Calculated properties

N_O near the SiO2/GaN polar-face interfaces, 6.0 Å into the amorphous SiO2 from interface 2, the N face, (000-1), of GaN against SiO2, at a site bonded to 2 Si, Fermi level at the VBM of GaN, against N2 molecules and O2 molecules by r2SCAN (remark: one site in one model; a lower electronic state wasn't relaxed; includes a wider rearrangement of the stack; not converged with the cell's size; not checked against measurements) -> formation energy of the +3 charge state 3.76 eV
diamond-cubic Ge, nitrogen-indium pair (N_Ge–In_Ge), defect charge 0, lattice constants taken from experiment by r2SCAN -> average net Bader charge of 3 germanium atoms at a distance of 2.6 Å from the defect centre 0.40 e, average net Bader charge of 3 germanium atoms at a distance of 3.3 Å from the defect centre -0.13 e, average net Bader charge of 5 germanium atoms at a distance of 4.0 Å from the defect centre -0.01 e, average net Bader charge of 2 germanium atoms at a distance of 4.3 Å from the defect centre 0.00 e, average net Bader charge of 2 germanium atoms at a distance of 4.7 Å from the defect centre -0.01 e, Q_Ge (Bader, single atom at r = 4.8 Å from the defect centre) -0.01 e
In-Ga-Zn oxide (amorphous, 2:3:1 metal atomic ratio), H atom (of a hydroxyl; nearest O at 0.969 and 2.46 Å; its O has Ga at 2.02 Å (which has 5 O), Ga at 2.04 Å (6 O), Ga at 2.23 Å (5 O)) at interstitial H (charge -1; as a hydroxyl; nearest metals Ga at 2.4 Å, Ga at 2.5 Å, In at 2.6 Å, Ga at 2.7 Å and In at 2.9 Å) by LAK on r2SCAN geometries (remark: such values missed their lab check, which had only other elements; a learned potential made the glass; it may ionize in a larger cell; metals trap two of the electrons, and in HSE06 such forms are almost never as stable as charge +1) -> ²H quadrupole coupling constant C_Q 0.286 MHz, EFG asymmetry parameter η 0.08
single O vacancy in the near-interface region of an amorphous SiO2/(010)-oriented β-Ga2O3 structure, 0.9 Å into the β-Ga2O3 from interface 1, at a site bonded to 3 Ga, Fermi level at the VBM of β-Ga2O3, against O2 molecules by r2SCAN (remark: one site in one model; not checked against measurements) -> formation energy of the +2 charge state 0.63 eV, formation energy of the +1 charge state 2.69 eV, formation energy of the 0 charge state 4.43 eV
ZrHfO4 [Pc], hydrogen-tantalum pair (H_i–Ta_Hf), spin-polarized, total moment 0 μB at charge state 0 and 1 μB at charge state -1, not the lowest-energy structure but a metastable one at charge state -1 by r2SCAN (remark: this method missed its lab check) -> (0/−) level relative to the valence band maximum 4.07 eV, (0/−) level's depth below the conduction band minimum 0.40 eV
Si(001)-(2×1):Cl surface, apart from the reacting sites, reaction PH2C(CH3)3(g) → PH2* + C(CH3)3* (dissociative adsorption) at the two atoms of one dimer (bare Si and bare Si), slab model with a 2.36 nm² lateral cell by HSE06-D3(BJ)//r2SCAN+rVV10 (remark: not checked against measurements) -> adsorption energy of the reactant before it reacts (negative values mean binding) -2.27 eV, reaction energy ΔE, separated reactants → product -2.63 eV
baddeleyite-type HfO2, silver at an interstitial site, charge +2, spin 1/2, about Ci symmetry, nucleus: O with 1 Ag at 2.07 Å and 3 Hf at 2.13 to 2.23 Å, 2.07 Å from the atom with the most spin, mean of 2 alike by HSE06 -> ¹⁷O A_iso -31.3 MHz, ¹⁷O anisotropic HFCC A_aniso (A∥ = A_iso + 2A_aniso) -26.8 MHz, oxygen-17 quadrupole coupling constant (QCC) -4.40 MHz, EFG asymmetry parameter η 0.42, N↑ − N↓ in the atom's Voronoi cell 0.153 electrons, PAW-sphere s spin population of the atom 0.005 electrons
rutile GeO2 [P42/mnm], cobalt on the germanium site, spin-polarized, total moment 2 μB at charge state -1 and 3 μB at charge state -2, not the lowest-energy structure but a metastable one at charge state -1 by HISS (remark: a lower electronic state was found; such barriers missed their lab check, and real ones can be far lower) -> electron capture barrier Eb (classical, CCD, initial charge state q = -1) 0.09 eV, non-radiative electron-capture barrier by Marcus theory, starting from charge state -1 0.11 eV, Marcus activation energy for hole capture by the defect in charge state -2 0.69 eV
SrF2(111) facet, reaction Sr(dmae)2* → Sr vacancy + Sr(dmae)2(g) (dmae = 2-dimethylaminoethoxide) at a top Sr atom (originally bonded to 7 F), periodic surface cell, 1.29 nm² in area by HSE06-D3(BJ)//r2SCAN+rVV10 (remark: not checked against measurements; crowded by its periodic images) -> energy to desorb the etch product 6.86 eV
Mg-doped, O-deficient tetragonal HfO2 (P42/nmc) with Mg on 6.25% of cation sites and compensating vacancies on 3.12% of O sites, epitaxially strained to the (111) plane of the polar phase at -2% biaxial strain, in its own lowest-energy orientation, single Hf30Mg2O62 SQS by r2SCAN (remark: the same calculation in r2SCAN+rVV10 missed its lab check; the tetragonal cell is distorted, and is tetragonal only on average) -> energy relative to the polar orthorhombic Pca2_1 film -4.4 meV per formula unit
H interstitial in amorphous In-Zn-O (In:Zn = 2:1), realization no. 7 of the 168-atom cell, electron chemical potential at the CBM, atomic reference ½H2 by HSE06 (relaxed in HSE06) (remark: a learned potential made the glass; the activation energy is too high, to judge by measurements) -> E_form,min + E_mig (long-range), charge +1 -0.10 eV
Si0.5Ge0.5(100) with every Si–Ge dimer saturated by OH (on Si) and H (on Ge), adjacent dimers in a row oppositely oriented, N atom (in C8H26N4Sn; bonded to H, 2 C and Sn; donating an H bond to O; N-C 1.47 Å, N-Sn 2.44 Å) of reacted Sn(NMe2)4 (turned into C8H26N4Sn (with H2 from the slab, on Ge)), adsorbed at an areal density of 0.82/nm² by r2SCAN+rVV10 (remark: one random arrangement of the alloy; other products may be lower) -> nitrogen–hydrogen bond length 1.02 angstrom, hydrogen-bond distance from the donated H to the O acceptor 2.18 angstrom, z coordinate relative to the highest non-hydrogen atom of the slab without adsorbate 1.2 angstrom
wurtzite GaN [P63mc], Al on Ga's site next to F on N's site, charge +1, spin 1/2, about Cs symmetry, nucleus: Al with 1 F at 1.81 Å and 3 N at 1.85 to 1.86 Å, part of the defect, 3.56 Å from the atom with the most spin by DD-PBE0 on HSE06 geometries (remark: this charge is never the stable one) -> ²⁷Al quadrupolar coupling constant 18.0 MHz, N↑ − N↓ in the atom's Voronoi cell 0.005 electrons
the aqueous cleavage of the Si-N bond of Si(NH2)F2-N(SiH3)2 (a cluster model of silicon nitride) by F⁻ with NH4⁺, 3 further explicit waters, etchant at 1 mol/L, its parts already together, associative path by ωB97M-V/SMD//B3LYP-D4 (remark: this method missed its lab check; the vibrations don't confirm a saddle) -> Eel(TS1, Si-F formation) − Eel(separated reactants) -30.3 kJ/mol
orthorhombic Sb2Se3 [Pnma], gold on the antimony site, Wyckoff 4c, CN = 6 (Se), d_avg = 2.95 Å by HSE06 (remark: a charge may not be stable) -> ZPL position for electron capture by a center of charge -1 0.74 eV
GeS2 in the amorphous state, one NH3 molecule by transition-state theory on PBE0-D3(BJ) on r2SCAN+rVV10 geometries (remark: not checked against measurements; a learned potential made the glass; may hold only below about 10^-7 Pa; uncertain by an order of magnitude or more; a real film may be far more permeable; in some cells one of the path's saddles is unconfirmed, so the barrier may be too low, or a lower path may be missing, or the barrier is only a lower bound for its path, or the top is approximate, as no saddle converged) -> median log10 gas permeability over 5 cells (mol·m⁻¹·s⁻¹·Pa⁻¹, dilute limit, 25 °C) -15.4